r²SCAN+D4 predicts that Zr<sub>2</sub>Te<sub>3</sub>Cl<sub>4</sub> (space group #8) has a calculated excess of a free layer's least direct gap over its band gap of 0.00 eV, a depth of a free layer's highest filled level below the vacuum's of 6.06 eV, a step in the vacuum level across a free layer of 0.57 eV, a calculated excess of a free layer's band gap over the crystal's of 0.30 eV and a net moment of a free layer of 0 μB per nm².
r²SCAN+U gives NiMnAl<sub>2</sub>O<sub>6</sub> (space group #146) an energy above competing phases of 18 meV/atom.
r²SCAN gives NaInSn<sub>2</sub> (space group #20) a calculated least direct gap of 0.62 eV.
HSE gives LiVO<sub>3</sub> (space group #12) a bulk modulus in HSE06 of 53 GPa, a shear modulus in HSE06 of 24 GPa and a Young's modulus in HSE06 of 62 GPa.
a learned potential, on a structure that the potential relaxed and DFT didn't gives Li<sub>3</sub>DyS<sub>3</sub> (space group #6) a volume by a learned potential, on a structure that it relaxed and DFT didn't of 19.08 Å³ per atom, a formation energy by a learned potential, on a structure that it relaxed and DFT didn't of -1.831 eV per atom and an energy above rivals by a learned potential, on a structure that it relaxed and DFT didn't of 49 meV per atom.
r²SCAN predicts that UTa<sub>4</sub>N<sub>5</sub> (space group #194) has an energy of formation of -1.33 eV per atom.
r²SCAN gives CaFeOSe (space group #36) an energy of formation of -1.83 eV per atom.
GGA-PBE predicts that Ta<sub>3</sub>WB<sub>3</sub> (space group #63) has a density of 14.93 g/cm³, an energy above competing phases of 23 meV/atom, a cohesive energy of 8.06 eV/atom and a states at Fermi level of 0.24 per eV per atom.
GGA-PBE predicts that CaAl<sub>2</sub>ThO<sub>6</sub> (space group #31) has a volume of 10.8 Å³ per atom.
r²SCAN gives Rh<sub>2</sub>Pt<sub>6</sub>B (space group #194) a net moment of 0.12 μB per atom.
HSE gives SbAsO<sub>4</sub> (space group #14) a calculated least direct gap of 4.63 eV and a calculated band gap with spin-orbit coupling of 4.47 eV.
r²SCAN+U predicts that Ni<sub>2</sub>MoO<sub>5</sub> (space group #141) has a largest altermagnetic splitting of 0.17 eV, a mean altermagnetic splitting of 0.031 eV and a lead of the best altermagnetic order over the best other of 9.3 meV per magnetic atom.